According to HSE06 with spin-orbit coupling, Sb2O (R-3m) has a narrowing of HSE06's band gap by spin-orbit coupling of 0.00 eV and a band gap by HSE06 without spin-orbit coupling of 0.00 eV.

According to HSE06 with spin-orbit coupling, Pb3CdTeSe3 (Pm-3m) has a narrowing of HSE06's band gap by spin-orbit coupling of 0.00 eV.